crystal	space group	method	result
monoclinic Fe₇O₁₅Ti₃	No. 9	r2SCAN+U	Fe 3d orbital occupancy per atom 5.9; barycentre of the filled part of the Fe 3d band referenced to the valence band edge E_v -5.51 eV; Ti 3d orbital occupancy per atom 1.9; barycentre of the filled part of the Ti 3d band referenced to the valence band edge E_v -4.96 eV; O 2p orbital occupancy per atom 5.1; barycentre of the filled part of the O 2p band referenced to the valence band edge E_v -4.37 eV
AgVP2Se6	P1	r2SCAN+rVV10	Ag 4d orbital occupancy per atom 9.9; barycentre of the filled part of the Ag 4d band referenced to the valence band edge E_v -3.46 eV; V 3d orbital occupancy per atom 3.7; barycentre of the filled part of the V 3d band referenced to the valence band edge E_v -1.68 eV; P 3p orbital occupancy per atom 3.0; Se 4p orbital occupancy per atom 4.4
hexagonal CrRu₃Sc₂	No. 194	r2SCAN meta-GGA	Sc 3d orbital occupancy per atom 1.8; occupied Sc 3d band centre relative to E_F -2.03 eV; Cr 3d orbital occupancy per atom 5.0; occupied Cr 3d band centre relative to E_F -2.07 eV; Ru 4d orbital occupancy per atom 7.3; occupied Ru 4d band centre relative to E_F -2.73 eV
rhombohedral Ir₂PtSc₄Zn	No. 166	r2SCAN meta-GGA	Zn 3d orbital occupancy per atom 9.9; occupied Zn 3d band centre relative to E_F -7.67 eV
monoclinic C₇H₄CdN₄O₃	No. 14	r2SCAN+rVV10	N 2p orbital occupancy per atom 3.6; barycentre of the filled part of the N 2p band referenced to the valence band edge E_v -4.59 eV; H 1s orbital occupancy per atom 0.7; barycentre of the filled part of the H 1s band referenced to the valence band edge E_v -6.18 eV
monoclinic AlCo₂F₈Na	No. 10	r2SCAN+U	Co 3d orbital occupancy per atom 7.1; barycentre of the filled part of the Co 3d band referenced to the valence band edge E_v -2.13 eV; Al 3p orbital occupancy per atom 0.5; barycentre of the filled part of the Al 3p band referenced to the valence band edge E_v -5.50 eV; F 2p orbital occupancy per atom 5.7; barycentre of the filled part of the F 2p band referenced to the valence band edge E_v -3.96 eV
tetragonal Au₄Ba₂GeSb₃	No. 115	r2SCAN+rVV10	Ba 5p orbital occupancy per atom 6.0; occupied Ba 5p band centre relative to E_F -13.79 eV; Au 5d orbital occupancy per atom 9.7; occupied Au 5d band centre relative to E_F -4.99 eV; Ge 4s orbital occupancy per atom 1.8; occupied Ge 4s band centre relative to E_F -8.07 eV
Rb3AsO3S	P21/m	r2SCAN meta-GGA	O 2p orbital occupancy per atom 5.1; barycentre of the filled part of the O 2p band referenced to the valence band edge E_v -1.76 eV; S 3p orbital occupancy per atom 5.0; barycentre of the filled part of the S 3p band referenced to the valence band edge E_v -0.83 eV
monoclinic Cs₃S₃Sc	No. 12	r2SCAN+rVV10	Cs 5p orbital occupancy per atom 6.0; barycentre of the filled part of the Cs 5p band referenced to the valence band edge E_v -7.75 eV; Sc 3d orbital occupancy per atom 1.7; S 3p orbital occupancy per atom 5.1; barycentre of the filled part of the S 3p band referenced to the valence band edge E_v -0.84 eV
triclinic Cu₇Pt₄	No. 2	r2SCAN meta-GGA	Pt 5d orbital occupancy per atom 9.2; occupied Pt 5d band centre relative to E_F -3.34 eV; Cu 3d orbital occupancy per atom 9.8; occupied Cu 3d band centre relative to E_F -2.61 eV
tetragonal HfSc₂Zn₅	No. 139	r2SCAN meta-GGA	Sc 3d orbital occupancy per atom 2.2; occupied Sc 3d band centre relative to E_F -1.75 eV; Hf 5d orbital occupancy per atom 4.0; occupied Hf 5d band centre relative to E_F -2.42 eV; Zn 3d orbital occupancy per atom 9.9; occupied Zn 3d band centre relative to E_F -7.66 eV
Tl3NpSe4	C2/c	r2SCAN+rVV10	Se 4p orbital occupancy per atom 4.4; barycentre of the filled part of the Se 4p band referenced to the valence band edge E_v -2.32 eV
Ba6Zn2In	Immm	r2SCAN meta-GGA	In 5p orbital occupancy per atom 3.5; occupied In 5p band centre relative to E_F -0.75 eV
orthorhombic BaInPtSn₂	No. 44	r2SCAN meta-GGA	Ba 5p orbital occupancy per atom 6.0; occupied Ba 5p band centre relative to E_F -13.73 eV; Pt 5d orbital occupancy per atom 9.1; occupied Pt 5d band centre relative to E_F -3.34 eV; In 5s orbital occupancy per atom 1.3; occupied In 5s band centre relative to E_F -5.32 eV
triclinic BrMoNdO₄	No. 2	r2SCAN meta-GGA	Nd 5d orbital occupancy per atom 1.2; barycentre of the filled part of the Nd 5d band referenced to the valence band edge E_v -3.59 eV; Mo 4d orbital occupancy per atom 3.4; barycentre of the filled part of the Mo 4d band referenced to the valence band edge E_v -5.17 eV; O 2p orbital occupancy per atom 4.7; barycentre of the filled part of the O 2p band referenced to the valence band edge E_v -3.51 eV
Bi2Nb3Se6	P63/mcm	r2SCAN+rVV10	Bi 6s orbital occupancy per atom 1.9; occupied Bi 6s band centre relative to E_F -10.84 eV; Bi 6p orbital occupancy per atom 2.8; occupied Bi 6p band centre relative to E_F -2.60 eV; Nb 4d orbital occupancy per atom 4.2; occupied Nb 4d band centre relative to E_F -2.63 eV